{"compound": "cubic Nb2SrBaO6", "space_group": "Fm-3m, no. 225", "method": "DFT-r2SCAN", "E_f [eV atom⁻¹]": -3.10}